Computed values

orthorhombic Al₄Rh₃W (Pmmm) by optB88-vdW -> volume 14 Å³/atom
trigonal ordered Cd₀.₅Mg₀.₅S₀.₂₅Se₀.₇₅ (P3m1) by DFT-LDA -> volume 25 Å³/atom
trigonal Ga₂NAs (P3m1), (112̄0) plane strained biaxially by +1.5% by r2SCAN meta-GGA -> volume 17 Å³/atom
rhombohedral Hg₂Pb₃Se₅ (R3m) by r²SCAN+rVV10 -> volume 34 Å³/atom